amorphous Ga-Zn oxide (Ga:Zn = 1:1), Zn atom (bonded to 4 O and 1 H; to 4 O without the defect; 2.11 Å from the defect) at interstitial H (charge -1; as H on metal; nearest metals Ga at 1.5 Å, Zn at 2.1 Å, Ga at 2.7 Å, Zn at 2.9 Å and Ga at 3.1 Å) by DFT (r2SCAN) (remark: such values missed their lab check; a learned potential made the glass; usually not the lowest form at this charge) => ⁶⁷Zn quadrupole coupling constant (C_Q) -22.8 MHz, asymmetry η<sub>Q</sub> of the quadrupole coupling tensor 0.66